Computed values

r²SCAN run on CoNi3Sn4 in R3 finished: computed bandgap = 0.00 eV
PBEsol run on TiTaNbN3 in I4mm, cell parameters taken from TiTaNbC3 finished: average distance from each atom to its closest neighbor = 2.157 Å, mean distance between the nitrogen site and the 6 closest atoms = 2.202 Å
PET-MAD-S 1.6 (machine-learned potential) run on SiGe in I-4m2 finished: V/N = 16.9 Å^3/atom
Stillinger-Weber (force field) run on Hg5STe4 in R3m finished: V/N = 31.7 Å^3/atom
PBEsol run on rutile-type SiO2 finished: ΔE_f = -2.78 eV/atom; vs experiment: formation enthalpy = -874.4 kJ/mol, or -3.0207 eV/atom (stishovite, 298 K)
PBEsol run on Y2Sc5GaN8 in P4/mmm finished: cell length a = 4.588 Å, c-axis length = 8.996 Å, volumetric mass density = 5.124 g/cm³, average distance from each atom to its closest neighbor = 2.213 Å
PET-OMAD-S (machine-learned potential) run on Ga2Te3 in R-3m (remark: doubtful: it includes the strain energy of another functional's geometry) finished: ΔE_f = -0.19 eV/atom; vs experiment: Ga2Te3 (α, F-43m): formation enthalpy = -239 kJ/mol
MACE-MPA-0 (machine-learned potential) run on Pb2CrSe2Te in P3m1 (remark: doubtful: it relaxed to a cell whose proportions differ from the given one's by over 8%) finished: K_0 = 51 GPa
PBE run on Li2PdH4 in I4/mmm finished: wavenumber of the lowest-lying optical phonon at the Brillouin zone centre (negative if imaginary) = 202.2 1/cm
PBEsol run on VWSe4, sheet finished: density of states within about 0.2 eV of the Fermi energy = 0.555 states/eV per atom, spin polarisation in the vicinity of the Fermi level = -7.99 %, largest atomic spin magnetic moment = 0.484 μB
PBEsol run on AlNO4 in P3221 finished: static relative permittivity = 7.9
PBEsol run on Hf2N in P42/mnm, +2.25% biaxial strain in the (001) plane (remark: doubtful) finished: elastic strain energy = 19.76 meV/atom